Relaxed structures from a DFT study of interstitial N at the Lomer edge dislocation in Ge (Fd-3m)

They can include metastable forms and reference structures, such as a clean host or a free molecule. Learned potentials proposed many of the starting structures, and made any amorphous part.

The defect in the dipole's cell (Ge560N, charge +1), relaxed in r2SCAN:
561
Lattice="19.962 -20.1924 -2.0262 19.9653 20.1924 1.9898 0 0 16.0607" pbc="T T T"
Ge 30.611 -4.912 -0.376
Ge 28.533 -6.36 -0.076
Ge 32.689 -6.362 -0.077
Ge 26.415 -4.94 -0.051
Ge 34.806 -4.943 -0.056
Ge 20.049 -18.025 -0.016
Ge 22.153 -16.586 -0.022
Ge 18.192 -16.512 -0.006
Ge 20.504 -12.255 -0.017
Ge 24.495 -12.283 -0.02
Ge 16.602 -12.19 -0.012
Ge 12.664 -12.063 -0.007
Ge 26.559 -10.873 -0.019
Ge 18.575 -10.775 -0.016
Ge 22.511 -10.808 -0.023
Ge 10.647 -10.747 -0.005
Ge 14.675 -10.748 -0.012
Ge 8.638 -6.764 -0.005
Ge 12.64 -6.763 -0.011
Ge 16.525 -6.595 -0.016
Ge 20.406 -6.472 -0.025
Ge 24.441 -6.434 -0.037
Ge 10.64 -5.472 -0.008
Ge 6.77 -5.26 -0.005
Ge 14.512 -5.258 -0.01
Ge 18.366 -5.041 -0.02
Ge 22.349 -5.015 -0.027
Ge 9.393 -1.31 -0.009
Ge 11.886 -1.311 -0.006
Ge 5.633 -0.818 -0.003
Ge 15.645 -0.817 -0.016
Ge 1.606 -0.735 0
Ge 19.682 -0.734 -0.019
Ge 23.727 -0.67 -0.025
Ge 37.497 -0.669 -0.036
Ge 27.747 -0.445 0.004
Ge 33.482 -0.447 -0.001
Ge 30.615 -3.235 1.735
Ge 28.242 -1.932 1.939
Ge 32.984 -1.933 1.934
Ge 19.672 -19.436 1.988
Ge 22.335 -15.156 1.989
Ge 18.373 -15.106 2.001
Ge 20.408 -13.678 1.992
Ge 24.421 -13.743 1.986
Ge 16.53 -13.56 1.996
Ge 10.641 -9.41 2.001
Ge 14.672 -9.406 1.993
Ge 18.577 -9.379 1.99
Ge 22.517 -9.35 1.98
Ge 26.574 -9.346 1.972
Ge 30.61 -9.341 1.968
Ge 8.624 -8.094 2.004
Ge 12.663 -8.092 1.998
Ge 16.604 -7.964 1.993
Ge 20.506 -7.899 1.984
Ge 24.517 -7.9 1.976
Ge 28.585 -7.83 1.963
Ge 10.639 -4.171 2
Ge 6.861 -3.899 2.003
Ge 14.417 -3.898 1.996
Ge 18.173 -3.626 1.986
Ge 22.166 -3.58 1.98
Ge 26.288 -3.479 1.964
Ge 34.937 -3.482 1.96
Ge 8.865 -2.598 1.998
Ge 12.413 -2.598 2.003
Ge 5.183 -2.214 2.004
Ge 16.098 -2.211 1.993
Ge 20.058 -2.141 1.989
Ge 24.088 -2.094 1.979
Ge 37.135 -2.096 1.965
Ge 8.272 1.971 2.001
Ge 13.011 1.97 1.995
Ge 4.106 2.116 2.006
Ge 17.182 2.114 1.993
Ge 21.207 2.163 1.991
Ge 25.132 2.269 2.013
Ge 36.095 2.271 2
Ge 28.846 2.642 1.983
Ge 32.386 2.643 1.987
Ge 10.64 3.237 1.997
Ge 6.301 3.496 2
Ge 14.984 3.492 1.997
Ge 19.103 3.6 1.996
Ge 23.07 3.676 2.008
Ge 26.838 3.934 1.991
Ge 34.395 3.936 1.984
Ge 30.616 4.218 1.993
Ge 8.62 7.814 1.998
Ge 12.672 7.812 1.996
Ge 16.759 7.904 2.001
Ge 20.751 7.931 1.997
Ge 24.653 7.997 1.991
Ge 28.591 8.128 1.989
Ge 10.646 9.316 1.997
Ge 14.694 9.316 2.004
Ge 18.743 9.378 1.997
Ge 22.68 9.412 1.992
Ge 26.583 9.442 1.992
Ge 24.723 13.594 1.988
Ge 20.848 13.713 1.991
Ge 16.817 13.755 1.984
Ge 22.886 15.145 1.989
Ge 18.908 15.173 1.988
Ge 30.61 -4.747 3.878
Ge 20.042 -18.031 3.998
Ge 22.146 -16.59 3.992
Ge 18.172 -16.535 3.999
Ge 24.506 -12.267 3.986
Ge 16.603 -12.187 4.001
Ge 20.509 -12.248 3.995
Ge 12.665 -12.058 4.006
Ge 18.578 -10.772 3.998
Ge 22.516 -10.8 3.99
Ge 26.572 -10.843 3.984
Ge 10.647 -10.744 4.01
Ge 14.677 -10.744 4.003
Ge 8.638 -6.764 4.011
Ge 12.641 -6.763 4.005
Ge 16.527 -6.594 3.999
Ge 20.41 -6.472 3.991
Ge 24.448 -6.432 3.985
Ge 28.573 -6.3 3.962
Ge 32.649 -6.301 3.96
Ge 10.64 -5.472 4.008
Ge 6.769 -5.26 4.01
Ge 14.513 -5.258 4.005
Ge 18.369 -5.041 3.996
Ge 22.354 -5.014 3.99
Ge 26.421 -4.936 3.98
Ge 34.8 -4.939 3.975
Ge 9.392 -1.31 4.006
Ge 11.886 -1.311 4.009
Ge 5.629 -0.819 4.012
Ge 15.649 -0.818 3.999
Ge 1.596 -0.738 4.014
Ge 19.69 -0.737 3.996
Ge 23.743 -0.681 3.991
Ge 37.481 -0.682 3.979
Ge 27.852 -0.544 3.984
Ge 33.377 -0.545 3.979
Ge 7.858 0.555 4.008
Ge 13.422 0.555 4.003
Ge 3.753 0.698 4.012
Ge 17.532 0.696 4.001
Ge 21.585 0.754 3.998
Ge 25.619 0.844 3.996
Ge 35.611 0.845 3.982
Ge 29.37 1.34 3.985
Ge 31.863 1.34 3.988
Ge 10.644 4.77 4.005
Ge 6.435 4.956 4.008
Ge 14.854 4.953 4.004
Ge 18.919 5.03 4.004
Ge 22.883 5.082 4.012
Ge 26.743 5.291 3.997
Ge 34.483 5.294 3.992
Ge 30.614 5.51 4.002
Ge 8.592 6.302 4.007
Ge 12.695 6.3 4.005
Ge 16.83 6.443 4.007
Ge 20.847 6.509 4.009
Ge 24.731 6.628 4.001
Ge 28.613 6.8 4
Ge 32.617 6.801 3.993
Ge 14.684 10.843 3.996
Ge 18.738 10.837 4
Ge 22.677 10.808 3.998
Ge 26.578 10.784 3.997
Ge 24.649 12.225 3.996
Ge 16.739 12.289 3.996
Ge 20.748 12.287 3.998
Ge 12.672 12.359 3.988
Ge 19.09 16.607 3.997
Ge 23.074 16.561 3.998
Ge 21.196 18.048 3.995
Ge 19.671 -19.437 6.005
Ge 22.335 -15.154 5.996
Ge 18.372 -15.107 5.998
Ge 20.408 -13.678 5.997
Ge 24.423 -13.738 5.99
Ge 16.53 -13.56 6.007
Ge 10.641 -9.409 6.016
Ge 14.672 -9.405 6.009
Ge 18.578 -9.379 6.005
Ge 22.519 -9.348 5.997
Ge 26.585 -9.332 5.987
Ge 30.609 -9.327 5.985
Ge 8.623 -8.094 6.02
Ge 12.663 -8.092 6.014
Ge 16.604 -7.964 6.008
Ge 20.507 -7.899 6.001
Ge 24.52 -7.899 5.995
Ge 28.594 -7.805 5.99
Ge 10.639 -4.171 6.015
Ge 6.86 -3.899 6.018
Ge 14.418 -3.898 6.011
Ge 18.175 -3.626 6.001
Ge 22.171 -3.581 5.998
Ge 26.298 -3.481 5.999
Ge 34.928 -3.484 5.995
Ge 30.616 -3.267 6.004
Ge 8.865 -2.599 6.014
Ge 12.414 -2.599 6.017
Ge 5.181 -2.215 6.02
Ge 16.1 -2.212 6.008
Ge 20.062 -2.142 6.005
Ge 24.097 -2.098 6.002
Ge 37.127 -2.1 5.988
Ge 28.271 -1.955 6.002
Ge 32.955 -1.956 5.998
Ge 8.27 1.97 6.016
Ge 13.012 1.969 6.01
Ge 4.101 2.114 6.02
Ge 17.185 2.112 6.007
Ge 21.213 2.157 6.005
Ge 25.166 2.231 6.008
Ge 36.061 2.234 5.996
Ge 28.841 2.618 5.999
Ge 32.39 2.618 6.003
Ge 10.64 3.235 6.011
Ge 6.298 3.494 6.014
Ge 14.986 3.491 6.011
Ge 19.108 3.597 6.01
Ge 23.09 3.653 6.012
Ge 26.842 3.926 6.003
Ge 34.39 3.927 5.996
Ge 30.616 4.194 6.002
Ge 8.622 7.829 6.008
Ge 12.67 7.827 6.007
Ge 16.749 7.919 6.007
Ge 20.745 7.94 6.009
Ge 24.652 8 6.005
Ge 28.589 8.133 6.002
Ge 10.645 9.338 6.008
Ge 14.682 9.344 6.006
Ge 18.737 9.387 6.009
Ge 22.678 9.414 6.006
Ge 26.581 9.446 6.006
Ge 24.721 13.594 6.004
Ge 20.844 13.714 6.007
Ge 16.811 13.756 6.006
Ge 22.883 15.145 6.005
Ge 18.903 15.174 6.005
Ge 20.049 -18.026 8.009
Ge 22.152 -16.586 8.004
Ge 18.19 -16.515 8.003
Ge 20.506 -12.253 8.007
Ge 24.501 -12.274 7.994
Ge 16.603 -12.19 8.014
Ge 12.664 -12.063 8.018
Ge 26.565 -10.857 7.984
Ge 18.576 -10.774 8.011
Ge 22.513 -10.804 8.003
Ge 10.647 -10.747 8.024
Ge 14.675 -10.747 8.016
Ge 8.638 -6.764 8.027
Ge 12.64 -6.763 8.02
Ge 16.526 -6.595 8.015
Ge 20.409 -6.472 8.007
Ge 24.449 -6.431 8.004
Ge 28.599 -6.289 8.005
Ge 32.624 -6.291 8.002
Ge 10.64 -5.472 8.024
Ge 6.769 -5.26 8.026
Ge 14.513 -5.258 8.02
Ge 18.368 -5.042 8.011
Ge 22.354 -5.015 8.009
Ge 26.431 -4.947 8.01
Ge 34.791 -4.95 8.005
Ge 9.392 -1.311 8.021
Ge 11.886 -1.311 8.024
Ge 5.629 -0.819 8.027
Ge 15.649 -0.818 8.014
Ge 1.595 -0.739 8.03
Ge 19.69 -0.737 8.011
Ge 23.744 -0.683 8.011
Ge 37.479 -0.684 7.999
Ge 27.862 -0.556 8.036
Ge 33.366 -0.557 8.032
Ge 7.857 0.555 8.023
Ge 13.422 0.554 8.018
Ge 3.752 0.697 8.027
Ge 17.532 0.696 8.016
Ge 21.586 0.753 8.015
Ge 25.624 0.838 8.02
Ge 35.607 0.839 8.007
Ge 29.37 1.337 8.013
Ge 31.862 1.337 8.016
Ge 10.643 4.773 8.015
Ge 6.435 4.958 8.019
Ge 14.853 4.955 8.014
Ge 18.917 5.033 8.012
Ge 22.883 5.081 8.008
Ge 26.744 5.29 8.007
Ge 34.482 5.293 8.002
Ge 30.613 5.508 8
Ge 8.592 6.306 8.014
Ge 12.695 6.304 8.012
Ge 16.828 6.448 8.011
Ge 20.846 6.509 8.013
Ge 24.731 6.628 8.012
Ge 28.613 6.799 8.007
Ge 32.616 6.799 8
Ge 18.736 10.839 8.017
Ge 22.676 10.808 8.013
Ge 26.577 10.784 8.013
Ge 14.672 10.856 8.009
Ge 24.649 12.225 8.012
Ge 16.736 12.289 8.016
Ge 20.747 12.287 8.014
Ge 12.663 12.384 8.013
Ge 19.085 16.606 8.016
Ge 23.071 16.561 8.014
Ge 21.192 18.047 8.011
Ge 30.611 -4.692 8.182
Ge 19.69 -19.43 10.019
Ge 22.337 -15.154 10.011
Ge 18.373 -15.105 10.017
Ge 20.408 -13.678 10.013
Ge 24.423 -13.74 10.003
Ge 16.531 -13.559 10.023
Ge 10.641 -9.412 10.03
Ge 14.671 -9.409 10.023
Ge 18.576 -9.381 10.02
Ge 22.515 -9.352 10.012
Ge 26.56 -9.37 9.991
Ge 30.61 -9.36 9.997
Ge 8.624 -8.096 10.034
Ge 12.663 -8.094 10.028
Ge 16.602 -7.966 10.023
Ge 20.505 -7.901 10.016
Ge 24.516 -7.905 10.01
Ge 28.566 -7.875 9.965
Ge 10.639 -4.171 10.03
Ge 6.861 -3.9 10.033
Ge 14.416 -3.899 10.027
Ge 18.171 -3.627 10.017
Ge 22.163 -3.582 10.016
Ge 26.286 -3.484 10.024
Ge 34.938 -3.488 10.019
Ge 8.865 -2.598 10.029
Ge 12.413 -2.599 10.032
Ge 5.183 -2.214 10.035
Ge 16.097 -2.212 10.024
Ge 20.057 -2.142 10.022
Ge 24.087 -2.098 10.024
Ge 37.136 -2.1 10.011
Ge 8.272 1.971 10.028
Ge 13.011 1.97 10.023
Ge 4.105 2.115 10.033
Ge 17.181 2.113 10.02
Ge 21.205 2.163 10.017
Ge 25.136 2.265 10
Ge 36.091 2.267 9.989
Ge 28.846 2.636 10.016
Ge 32.384 2.638 10.019
Ge 10.64 3.237 10.023
Ge 6.3 3.496 10.026
Ge 14.984 3.493 10.023
Ge 19.102 3.6 10.022
Ge 23.072 3.672 10.015
Ge 26.84 3.932 10.017
Ge 34.393 3.934 10.009
Ge 30.616 4.214 10.01
Ge 8.62 7.823 10.019
Ge 12.671 7.821 10.017
Ge 16.753 7.913 10.015
Ge 20.749 7.934 10.021
Ge 24.652 7.998 10.018
Ge 28.59 8.127 10.014
Ge 10.645 9.328 10.011
Ge 14.688 9.332 10.006
Ge 18.74 9.383 10.022
Ge 22.678 9.413 10.02
Ge 26.582 9.442 10.019
Ge 24.721 13.594 10.019
Ge 20.844 13.714 10.024
Ge 16.81 13.757 10.027
Ge 22.884 15.145 10.021
Ge 18.903 15.172 10.024
Ge 28.219 -1.918 10.11
Ge 33.006 -1.92 10.108
Ge 30.614 -3.119 10.54
Ge 20.053 -18.022 12.027
Ge 22.156 -16.584 12.021
Ge 18.194 -16.511 12.03
Ge 20.504 -12.255 12.024
Ge 24.497 -12.282 12.012
Ge 16.603 -12.19 12.031
Ge 12.665 -12.064 12.035
Ge 26.561 -10.87 12.004
Ge 18.576 -10.775 12.027
Ge 22.51 -10.808 12.018
Ge 10.647 -10.748 12.04
Ge 14.675 -10.747 12.032
Ge 8.638 -6.765 12.041
Ge 12.64 -6.764 12.035
Ge 16.525 -6.596 12.03
Ge 20.407 -6.474 12.023
Ge 28.486 -6.455 12.01
Ge 32.739 -6.456 12.007
Ge 24.444 -6.438 12.025
Ge 10.64 -5.473 12.038
Ge 6.77 -5.261 12.041
Ge 14.512 -5.259 12.035
Ge 18.366 -5.043 12.027
Ge 22.351 -5.017 12.026
Ge 26.419 -4.947 12.036
Ge 34.804 -4.949 12.031
Ge 9.392 -1.31 12.036
Ge 11.885 -1.311 12.039
Ge 5.634 -0.818 12.042
Ge 15.644 -0.817 12.029
Ge 1.608 -0.736 12.045
Ge 19.679 -0.735 12.026
Ge 23.718 -0.67 12.023
Ge 37.505 -0.671 12.011
Ge 27.705 -0.434 12.036
Ge 33.524 -0.435 12.033
Ge 7.861 0.557 12.038
Ge 13.419 0.556 12.032
Ge 3.76 0.7 12.041
Ge 17.525 0.698 12.03
Ge 21.568 0.759 12.029
Ge 25.544 0.909 12.019
Ge 35.687 0.91 12.006
Ge 29.36 1.339 12.021
Ge 31.873 1.34 12.024
Ge 10.643 4.771 12.03
Ge 6.435 4.956 12.033
Ge 14.853 4.953 12.029
Ge 18.916 5.033 12.028
Ge 22.883 5.081 12.027
Ge 26.741 5.292 12.024
Ge 34.485 5.294 12.018
Ge 30.613 5.511 12.02
Ge 8.591 6.302 12.027
Ge 12.695 6.301 12.025
Ge 16.827 6.447 12.025
Ge 20.847 6.508 12.029
Ge 24.729 6.629 12.027
Ge 28.612 6.799 12.024
Ge 32.617 6.8 12.017
Ge 14.698 10.819 12.014
Ge 18.741 10.834 12.032
Ge 22.677 10.806 12.028
Ge 26.579 10.781 12.026
Ge 24.65 12.223 12.026
Ge 12.691 12.316 11.989
Ge 16.74 12.283 12.032
Ge 20.749 12.285 12.03
Ge 19.092 16.605 12.034
Ge 23.074 16.56 12.029
Ge 21.197 18.048 12.029
Ge 30.612 -5.148 12.225
Ge 30.614 -2.462 13.35
N 30.612 -4.281 13.903
Ge 19.686 -19.43 14.034
Ge 22.338 -15.154 14.031
Ge 18.375 -15.104 14.041
Ge 20.409 -13.678 14.034
Ge 24.424 -13.74 14.026
Ge 16.532 -13.558 14.04
Ge 10.641 -9.412 14.046
Ge 14.67 -9.409 14.04
Ge 18.573 -9.382 14.036
Ge 22.508 -9.359 14.028
Ge 26.54 -9.4 14.027
Ge 30.609 -9.375 14.017
Ge 8.625 -8.095 14.05
Ge 12.663 -8.094 14.044
Ge 16.601 -7.966 14.039
Ge 20.502 -7.903 14.031
Ge 24.508 -7.917 14.026
Ge 28.539 -7.921 14.025
Ge 10.639 -4.171 14.045
Ge 6.861 -3.899 14.048
Ge 14.416 -3.898 14.041
Ge 18.171 -3.625 14.031
Ge 22.165 -3.574 14.028
Ge 26.305 -3.437 14.024
Ge 34.918 -3.44 14.02
Ge 8.865 -2.598 14.044
Ge 12.414 -2.598 14.048
Ge 5.185 -2.213 14.05
Ge 16.097 -2.211 14.038
Ge 20.056 -2.139 14.036
Ge 24.089 -2.09 14.028
Ge 37.136 -2.09 14.016
Ge 28.166 -1.766 14.049
Ge 33.062 -1.767 14.044
Ge 8.273 1.972 14.045
Ge 13.01 1.971 14.04
Ge 4.108 2.117 14.049
Ge 17.179 2.114 14.037
Ge 21.202 2.166 14.035
Ge 25.129 2.274 14.044
Ge 36.098 2.276 14.032
Ge 28.848 2.639 14.026
Ge 32.384 2.64 14.03
Ge 10.64 3.238 14.04
Ge 6.302 3.497 14.043
Ge 14.983 3.493 14.039
Ge 19.098 3.603 14.04
Ge 23.068 3.677 14.042
Ge 26.84 3.934 14.034
Ge 34.393 3.935 14.027
Ge 30.616 4.217 14.032
Ge 8.618 7.813 14.037
Ge 12.673 7.811 14.035
Ge 16.757 7.906 14.034
Ge 20.751 7.931 14.038
Ge 24.652 7.998 14.035
Ge 28.59 8.127 14.032
Ge 10.646 9.312 14.03
Ge 14.692 9.318 14.027
Ge 18.743 9.378 14.038
Ge 22.679 9.412 14.036
Ge 26.583 9.442 14.036
Ge 24.723 13.592 14.034
Ge 16.816 13.749 14.047
Ge 20.847 13.712 14.039
Ge 22.886 15.144 14.037
Ge 18.907 15.171 14.042
Ge 13.42 0.556 16.048
Ge 17.527 0.699 16.047
Ge 21.575 0.758 16.043
Ge 29.366 1.352 16.04
Ge 31.867 1.351 16.042
Ge 10.644 4.77 16.049
Ge 14.854 4.952 16.048
Ge 18.916 5.034 16.048
Ge 26.742 5.293 16.041
Ge 34.484 5.295 16.035
Ge 30.614 5.513 16.041
Ge 8.591 6.3 16.048
Ge 12.695 6.298 16.046
Ge 16.827 6.447 16.048
Ge 24.729 6.629 16.044
Ge 28.612 6.8 16.043
Ge 32.618 6.801 16.036
Ge 14.717 10.789 16.05
Ge 18.748 10.827 16.048
Ge 22.68 10.804 16.044
Ge 26.58 10.781 16.043
Ge 24.652 12.222 16.042
Ge 12.716 12.27 16.05
Ge 16.748 12.271 16.047
Ge 20.753 12.283 16.045
Ge 19.092 16.614 16.045
Ge 23.075 16.563 16.044
Ge 21.2 18.051 16.042
Ge 7.861 0.557 16.054
Ge 3.76 0.7 16.058
Ge 25.562 0.902 16.068
Ge 35.669 0.902 16.055
Ge 6.435 4.955 16.052
Ge 22.881 5.083 16.052
Ge 20.846 6.509 16.05
